DFT results

Within r2SCAN, amorphous Pr0.9Sr0.1O1.45 on GaN (remark: a learned potential made the glass) is found to have an insulator density of 6.090 g/cm³ and an insulator's optical permittivity of 4.099.
F4̄3m InSb (110) with a Pmmm KAuO₂ (011) overlayer was studied in r²SCAN+rVV10 with HSE06 band edges, where its valence offset (film less substrate) equals -2.45 eV and its conduction offset (film less substrate) equals 0.36 eV.